Simulation summary

- Hg1 Se2 Zn1 in Cm, (010) facet, 10.3 Å film: DFT (r2SCAN) specific surface energy 0.28 J/m²
- hexagonal vanadium diboride, (101̄1) facet, 3.9 Å film: DFT-PBEsol specific surface energy 2.79 J/m²